Simulation summary

PBEsol gives FeNi2B (space group Pnma) a mean atomic volume of 9.3 Å3/atom.
HSE06 predicts that FeCoNi14 (space group Amm2) (remark: doubtful: it includes the strain energy of another functional's geometry) has a ΔE_f of -0.12 eV per atom.